Formula  Space group  System  Theory  Incompressibility [GPa]
Ge3MoSiW  Amm2, No. 38  m/n superlattice, m = 1, n = 1  PBEsol  195